amorphous SiO2 surface with an OH density of 4.1 nm⁻², reaction O-H* + MoO2Cl2 → O-MoO2Cl* + HCl at a full inhibitor layer of 1,3-dimethylimidazol-2-ylidene (bound by IMe + H* → C5H9N2*; 0.7 per nm²), 1.45 nm² supercell; HSE06-D3(BJ)//r²SCAN+rVV10 (remark: not checked against measurements; one patch of a glass that a learned potential made; the slab has a lower form); apparent activation energy relative to the separated reactants: -0.28 eV; energy barrier with respect to the adsorbed state: 1.27 eV; reaction energy to the adsorbed products, relative to the separated reactants: -0.43 eV